DFT results

MACE-MPA-0+D3(BJ) (machine-learned potential) gives a two-dimensional structure of monoclinic HfPt2S3Se3 in Cm (3-layer) a cleavage energy E_cl of 0.6 J m-2.
DFT-LDA gives a two-dimensional structure of tetragonal AcSbOSe2 in P4/nmm (1L) a cleavage energy E_cl of 0.5 J m-2.
SevenNet-l3i5+D3(BJ) (machine-learned potential) gives a two-dimensional structure of monoclinic V2O5 in P2_1/c (2-layer) a cleavage energy E_cl of 0.4 J m-2.
rVV10 predicts that a two-dimensional structure of orthorhombic ordered In0.5Ga0.5Se in Pmm2 (2-layer) has a cleavage energy E_cl of 0.3 J m-2.
rVV10 gives a two-dimensional structure of rhombohedral Bi2Se2Te in R3m (1L) a cleavage energy E_cl of 0.4 J m-2.
rVV10 predicts that a two-dimensional structure of monoclinic PtTeSe4 in C2/m (1L) has a cleavage energy E_cl of 0.5 J m-2.
r2SCAN+D3(BJ) gives a two-dimensional structure of monoclinic Mo4ReS9Te in Cm (1L) a cleavage energy E_cl of 0.4 J m-2.
rVV10 gives a two-dimensional structure of orthorhombic HgSe in Pnma (2-layer) a cleavage energy E_cl of 0.5 J m-2.
r2SCAN+D3(BJ) gives a two-dimensional structure of rhombohedral NiSeS in R-3m (2-layer) a cleavage energy E_cl of 0.6 J m-2.
r2SCAN+D3(BJ) gives a sheet of InSiTe3 in C2/m (2 layers) a cleavage energy E_cl of 0.3 J m-2.
DFT-LDA predicts that a two-dimensional structure of monoclinic Zr2TiTe6 in C2/m (1L) has a cleavage energy E_cl of 0.3 J m-2.
DFT-LDA predicts that a sheet of BiGaSnTe in R3m (1 layer) has a cleavage energy E_cl of 0.3 J m-2.
r2SCAN+D3(BJ)-ATM predicts that a two-dimensional structure of orthorhombic SbAsTe3 in Pnma (2-layer) has a cleavage energy E_cl of 0.3 J m-2.
r2SCAN+D3(BJ) gives a sheet of InGa2TeSe2 in Cm (1 layer) a cleavage energy E_cl of 0.3 J m-2.
HSE06+D3 gives a sheet of HBiSe2O6 in Cc (1 layer) a cleavage energy E_cl of 0.2 J m-2.
rVV10 predicts that a two-dimensional structure of monoclinic MgBrAt in C2/m (1L) has a cleavage energy E_cl of 0.3 J m-2.